First-principles data

compound  symmetry  case  method  remark  result
ZnO  -  complex of S replacing O and Cu replacing Zn ($\mathrm{S_{O}}$–$\mathrm{Cu_{Zn}}$), charge +2, spin 1/2, about C1 symmetry, nucleus: Zn with 4 O at 1.91 to 2.03 Å and 1 Cu at 2.59 Å, 2.59 Å from the atom with the most spin  r²SCAN on HSE06 geometries  the sign means little, as η is near 1  quadrupole coupling eQVzz/h of ⁶⁷Zn 15.6 MHz
alpha-Al$_2$O$_3$  R-3c  complex of Zr replacing Al and Zn replacing Al ($\mathrm{Zr_{Al}}$–$\mathrm{Zn_{Al}}$), charge +1, spin 1/2, about C1 symmetry, nucleus: Zn with 5 O at 1.88 to 2.23 Å, part of the defect, 2.41 Å from the atom with the most spin  DD-PBE0 on HSE06 geometries  -  quadrupole coupling eQVzz/h of ⁶⁷Zn 31.8 MHz; net spin on the atom (in its Voronoi cell) 0.017 electrons